Simulation summary

[harmonic transition-state theory on r2SCAN+rVV10//rev-vdW-DF2] decomposition of chemisorbed or physisorbed CH3NCH to surface-bound CH3NC and H on Co/Si-terminated CoSi(100) (remark: the same calculation in rev-vdW-DF2 missed its lab check on barriers; the slab's lower magnetic state isn't used): log10 of the forward rate coefficient in s⁻¹ at 200 °C = 5.3, log10 of the forward rate coefficient in s⁻¹ at 300 °C = 7.0, log10 of the forward rate coefficient in s⁻¹ at 400 °C = 8.2, log10(k_rev/s⁻¹) at 300 °C, per site at unit coverages = 6.8
[harmonic transition-state theory on optB88-vdW//rev-vdW-DF2] *CH2C + *O → *CHC + *OH on Rh(111) (remark: the same calculation in rev-vdW-DF2 missed its lab check on barriers): log10 of the forward rate constant in site⁻¹ s⁻¹ at 200 °C and unit coverages = -2.0, log10 of the forward rate constant in site⁻¹ s⁻¹ at 300 °C and unit coverages = 0.7, log10 of the forward rate constant in site⁻¹ s⁻¹ at 400 °C and unit coverages = 2.6, log10(k_rev/s⁻¹) at 300 °C, per site at unit coverages = 6.0
[harmonic transition-state theory on r2SCAN+rVV10//rev-vdW-DF2] elementary step *Al(CH3) + *H → *Al + *CH4 over W(110) (remark: the same calculation in rev-vdW-DF2 missed its lab check on barriers): log10 of the forward rate constant in site⁻¹ s⁻¹ at 200 °C and unit coverages = -9.3, log10 of the forward rate constant in site⁻¹ s⁻¹ at 300 °C and unit coverages = -5.4, log10 of the forward rate constant in site⁻¹ s⁻¹ at 400 °C and unit coverages = -2.7, log10(k_rev/s⁻¹) at 300 °C, per site at unit coverages = 2.3
[harmonic transition-state theory on optB88-vdW//rev-vdW-DF2] the reaction MoH2Cp2* → MoHCp2* + H* on Mo(110) precovered with 1.7 (Cp) per nm², 1.75 nm² cell (remark: the same calculation in rev-vdW-DF2 missed its lab check on clean surfaces' barriers; may be too fast, as any rise to the separated fragments isn't counted): log10 of the forward rate coefficient in s⁻¹ at 200 °C = 10.0, log10 of the forward rate coefficient in s⁻¹ at 300 °C = 10.7, log10 of the forward rate coefficient in s⁻¹ at 400 °C = 11.1, log₁₀ of the reaction probability per gas-surface collision at 300 °C, without blocking by the layer = 0.0
[harmonic transition-state theory on rev-vdW-DF2] the reaction Ru(C2H5)Cl(CO)3* → RuCl(CO)3* + C2H5* on Ru(0001) (remark: this method missed its lab check on barriers; a ligand is bound by another atom than usual; only an estimate, as no saddle converged): log10 of the forward rate coefficient in s⁻¹ at 200 °C = -0.8, log10 of the forward rate coefficient in s⁻¹ at 300 °C = 1.7, log10 of the forward rate coefficient in s⁻¹ at 400 °C = 3.4
[harmonic transition-state theory on RPBE//rev-vdW-DF2] decomposition of chemisorbed or physisorbed CH3NH2 to surface-bound CH2NH2 and H on Hf/N-terminated HfN(100) (remark: the program warned about an electronic state): log10 of the forward rate coefficient in s⁻¹ at 200 °C = -3.4, log10 of the forward rate coefficient in s⁻¹ at 300 °C = -0.7, log10 of the forward rate coefficient in s⁻¹ at 400 °C = 1.1, log10(k_rev/s⁻¹) at 300 °C, per site at unit coverages = -2.3, reactive sticking coefficient at 300 °C (log10) = -12.9
[harmonic transition-state theory on rev-vdW-DF2] reaction Ti(NH2)(Cp)* → Ti(Cp)* + NH2* on N/Ti-terminated TiN(100) (remark: this method missed its lab check on barriers): log10 of the forward rate coefficient in s⁻¹ at 200 °C = -6.4, log10 of the forward rate coefficient in s⁻¹ at 300 °C = -2.9, log10 of the forward rate coefficient in s⁻¹ at 400 °C = -0.5, log10(k_rev/s⁻¹) at 300 °C, per site at unit coverages = 10.8
[harmonic transition-state theory on RPBE//rev-vdW-DF2] dissociation step Mo(C6H6)(NH3)(ad) → Mo(C6H6)(ad) + NH3(ad) on β-Mo2N(001) with mixed Mo/N termination (remark: close to its periodic image, so may depend on the cell's size): log10 of the forward rate coefficient in s⁻¹ at 200 °C = 4.4, log10 of the forward rate coefficient in s⁻¹ at 300 °C = 5.8, log10 of the forward rate coefficient in s⁻¹ at 400 °C = 6.8